Calculated properties

r2SCAN ΔSCF on r2SCAN+rVV10 geometries predicts that a Ta atom (bonded to 5 F, and to O of the surface) of intact adsorbed TaF5 on Ir(111), with a quarter layer of O in fcc hollows (2×2) (coverage 0.98 per nm²) (remark: its lab check passed, but had no case like this; its calibration, in a metal, may not carry over; a bond of the surface opens; less sure for a transition metal in a compound) has a Ta 4f7/2 binding energy (referenced to the Fermi level, calibrated to one measured line) of 25.66 eV.
CCSD(T)//ωB97X-D3(BJ) predicts that the gas-phase ion-pair formation e⁻ + WCl5(SH) → WCl5⁺ + SH⁻ + e⁻ (remark: not checked against measurements; some of this molecule's thresholds have a large triples correction) has a thermochemical onset at 0 K of 7.79 eV.
BEEF-vdW on rev-vdW-DF2 geometries gives an ordered monolayer of the phosphonic acid C11H23O3P (R-PO(OH)2 → RPO3H* + ½ H2, R = undec-10-enyl) on pristine Pt(111) (remark: not checked against measurements; a small difference, which magnifies errors; at one density or more, includes a rearrangement of the surface) a reaction energy per additional molecule as coverage goes from 4.28 to 5.00 nm⁻² (negative if favourable) of -0.4 eV.
G0W0@ωB97X-D3(BJ)//ωB97X-D3(BJ) predicts that gaseous S(NMe2)2 (name: bis(dimethylamido)sulfur) has a binding energy of occupied level 13, counted from the highest, with levels of like energy grouped of 16.1 eV, a binding energy of occupied level 14, counted from the highest, with levels of like energy grouped of 16.6 eV and a binding energy of occupied level 15, counted from the highest, with levels of like energy grouped of 18.8 eV.
r²SCAN gives the W-C pair (W on Mo's site and interstitial C) in Mo (Im-3m) (108-site supercell, 4.84 Å apart, sharing 1 host neighbour, C beside 6 Mo) (remark: not checked against measurements) a pair binding energy (positive when binding is favorable) of 0.016 eV.
RPBE//rev-vdW-DF2 gives CH3OH on Ru(0001) with 2.9 preadsorbed CH2CHCH2 per nm² (1.02 nm² cell) (remark: the same calculation in rev-vdW-DF2 missed its lab check on clean surfaces) a surface binding energy of the adsorbate, Eb (negative if bound) of 0.01 eV.
r²SCAN predicts that an H atom (of a hydroxyl; nearest O at 1.012 and 1.54 Å; its O has Ga at 1.85 Å (which has 4 O), Zn at 1.93 Å (4 O)) at interstitial H (charge -1; as a hydroxyl; nearest metals Ga at 2.2 Å, Ga at 2.5 Å, Zn at 2.6 Å, Zn at 2.6 Å and Zn at 2.9 Å) in amorphous gallium-zinc oxide (1:5 Ga:Zn) (remark: such values missed their lab check, which had only other elements; a learned potential made the glass; it may ionize in a larger cell; metals trap two of the electrons, and in HSE06 such forms are almost never as stable as charge +1) has a quadrupolar coupling C_Q(²H) of 0.167 MHz and an EFG asymmetry parameter η of 0.10.
GGA-PBEsol gives the band of the rock of GeH3 bonded to Ge (2 modes per cell) at the reacting site after the step Ge2H6(g) → GeH3* + GeH3* (at two bonded surface atoms (bare Si and bare Ge)) on otherwise H-saturated Si(110) surface (1.3 nm² cell) (remark: the product may have lower forms) a harmonic freq. (intensity-weighted avg.) of 439 cm⁻¹.
r²SCAN gives S trapped at a vacancy of Si in IrSi (Pnma) (S next to 6 Ir and 2 Si) an energy quantum of the softest of the three localised sulfur vibrations with the host held fixed of 31 meV, an intermediate ħω of the three localized S modes in a rigid host lattice of 38 meV and an energy of the highest of the three local vibrational modes of S in a frozen host lattice of 40 meV.
harmonic transition-state theory on RPBE//rev-vdW-DF2 gives the reaction Ru(EtCp)2* → Ru(EtCp)* + (EtCp)* on Al-terminated RuAl(100) precovered with 2.5 CH3 per nm² (1.61 nm² cell) (remark: the saddle has no imaginary mode on a rigid slab; DFT didn't follow the whole path; may be too fast, as any rise to the separated fragments isn't counted) a log10 of the reactive sticking coefficient at 300 °C, neglecting site blocking by the layer of -30.4.
PBEsol on HSE06 geometries predicts that interstitial F paired with an As dopant on a N site in wurtzite GaN (charge 0, spin 1/2, about Cs symmetry) (remark: this charge is never the stable one) has a spin population summed over all As atoms of 0.33 electrons, a spin population summed over all F atoms of 0.12 electrons, a spin population summed over all Ga atoms of 0.20 electrons and a spin population summed over all N atoms of 0.34 electrons.
HSE gives O_i near the a-HfO2/a-InGaZnO4 interface (3.2 Å into the amorphous HfO2 from interface 2, bonded to 1 Hf + 1 O at charge +2, bonded to 1 Ga + 2 In + 1 Zn at charge -2) (remark: one site in one model; shallow levels aren't counted; the defect moves or rebonds away from this site; its depth differs with its charge) a preferred charge state for a Fermi level at the valence band top of amorphous InGaZnO4 of 2 e and a q at EF = E_CBM of amorphous InGaZnO4 of -2 e.